At the LDA level, orthorhombic TiGeSi(010) in Fdd2, no. 43 (10.8 Å thick film) (remark: doubtful: it includes the strain energy of another functional's geometry) shows an E_surf of 2.1 J m-2.